{"compound": "BaPtH2", "space_group": "R-3m", "method": "PBEsol", "remark": "doubtful: it relaxed to a cell whose proportions differ from the given one's by over 8%", "harmonic mean of the directional hole effective masses [m₀]": 0.601, "Voigt–Reuss–Hill shear modulus [GPa]": 11.41, "E_VRH [GPa]": 30.72, "c11 [GPa]": 74.11, "c12 [GPa]": 35.39}
{"compound": "NbScLaNaO6", "space_group": "R3", "method": "optB88-vdW", "harmonic mean of the directional hole effective masses [m₀]": 2.109}
{"compound": "KRbCsP", "space_group": "F-43m", "method": "TASK", "harmonic mean of the directional hole effective masses [m₀]": 1.291}
{"compound": "Ga2MgSeSTe2", "space_group": "P1", "method": "PBEsol", "harmonic mean of the directional hole effective masses [m₀]": 0.286, "Voigt–Reuss–Hill shear modulus [GPa]": 17.74, "E_VRH [GPa]": 45.33, "Γ-point frequency of the computational cell's topmost phonon branch [1/cm]": 323.7, "ΔH_mix relative to MgGa2S2Te2 (C2) and MgGa2Se2Te2 (C2) [meV/atom]": 0.585, "VRH Poisson's ratio": 0.277}